Formula	Space group	Case	Method	Remark	Highest Γ-point phonon frequency [cm⁻¹]
YSc2In2N5	Cm	biaxially strained by +4.5% in the (001) plane, cell otherwise fixed	r2SCAN meta-GGA	without LO-TO splitting	564